Task: estimate the PBEsol result for the Al-terminated θ-CuAl2(110) / 4 atomic planes of hcp Ti(0001) / Al-terminated θ-CuAl2(110) junction (bottom → top, 1:3:1 surface cells, ε_max = 3.7%, close-packed rows ∥) (remark: the same calculation in r2SCAN missed its lab check; an idealized interface).
Answer: work of adhesion (between the Ti and the upper CuAl2) 3.62 J/m²